According to HSE06 on r²SCAN+rVV10 geometries, a slab model of the orthorhombic Pbcn ZrO2 (010) surface (free-standing, 4 cation layers) (pristine surface, indexed using lattice parameters 5.0, 5.6 and 5.2 Å) (remark: not checked against measurements; the Pbcn crystal isn't quite a minimum; it may have no barrier to the lower form; only metastable; the k-mesh can miss a band edge) has an EA (bulk band edge, mean of both faces) of -0.41 eV.
According to r²SCAN+rVV10, a vacuum-separated Hf0.5Zr0.5O2 (001) slab containing 6 cation layers and constructed from the monoclinic structure (space group P21/c) (Hf planes alternating with Zr planes, each surface with 2 excess O bound as peroxo species per 27 Å² cell) (remark: not checked against measurements; the k-mesh can miss a band edge) has an electron affinity χ referenced to the bulk CBM on the side with the higher vacuum level of 4.52 eV and an electron affinity from the bulk CBM at the surface with the lower vacuum level of 4.49 eV.
At the HSE06 on r²SCAN+rVV10 geometries level, a free-standing (111) film of 2 cation layers cut from cubic (Fm-3m) HfO2 (bare) (remark: not checked against measurements; the k-mesh can miss a band edge) shows an EA (bulk band edge, mean of both faces) of 2.33 eV.
At the one-shot HSE06 on r²SCAN+rVV10 orbitals and geometries level, a self-standing TiO2(010) film of 5 cationic layers derived from the bulk brookite structure (pristine surface, indexed using lattice parameters 9.2, 5.4 and 5.1 Å) (remark: not checked against measurements; one-shot gaps come out too wide in this compound; the k-mesh can miss a band edge) shows an EA (bulk band edge, mean of both faces) of 3.88 eV.
According to r²SCAN+rVV10, a free-standing (0001) film of 2 cation layers cut from hexagonal (P-3m1) La2O3 (pristine surface, indexed using lattice parameters 3.9, 3.9 and 6.1 Å) (remark: not checked against measurements; the k-mesh can miss a band edge) has an EA (bulk band edge, mean of both faces) of 1.77 eV.